Calculated properties

Within r2SCAN + T-matrix and Boltzmann transport, B on Ga's site in ZnInGaO4 [R3m] (ordered model, charge +2, B relaxed off the site, no free-carrier scattering, averaged over directions) (remark: this method missed its lab check on dopants that give free carriers; the defect's scattering is probably a little low; the real, disordered material conducts heat much less well) is found to have a lattice thermal conductivity at 300 K for a defect concentration of 1 × 10¹⁷ cm⁻³ of 24.7 W/m-K, a phonon thermal conductivity at 300 K and a defect density of 1 × 10¹⁸ cm⁻³ of 24.6 W/m-K, a lattice heat conductivity for 1 × 10¹⁹ defects per cubic centimeter at 300 K of 23.0 W/m-K, a κ_L at 300 K with 1 × 10²⁰ defects/cm³ of 16.4 W/m-K and a k_L (300 K, defect conc. 1e21 cm⁻³) of 7.52 W/m-K.